DFT results

scalar-relativistic r2SCAN run on lutetium–rhenium neutral-atom pair in isolation, lowest electronic state found, spin-unrestricted finished: ⟨S^2⟩ at 1.5 Å separation = 0.00, ⟨S^2⟩ at 1.6 Å separation = 0.00, ⟨S^2⟩ at 1.8 Å separation = 2.03, ⟨S^2⟩ at 2 Å separation = 2.35, ⟨S^2⟩ at 2.2 Å separation = 6.08